## EuMg8Hg23Te32 in P-42m
r2SCAN+rVV10 results
formation energy: -0.4 eV per atom

## VIrSi in F-43m
DFT-r2SCAN results
net spin moment: 0.0 μ_B/atom